{"formula": "In2GaSb3", "sg": "I-4m2", "xc": "DFT-LDA", "cell volume per atom [Å^3/atom]": 31.4}
{"formula": "TiCoGe2Si2", "sg": "R3m", "xc": "r2SCAN meta-GGA", "cell volume per atom [Å^3/atom]": 15.3}
{"formula": "ScLu2AlO6", "sg": "C2/m", "xc": "DFT (PBEsol)", "cell volume per atom [Å^3/atom]": 11.0}
{"formula": "ordered Mg0.5Zn0.5Y", "sg": "Fm-3m", "xc": "WC", "cell volume per atom [Å^3/atom]": 23.6}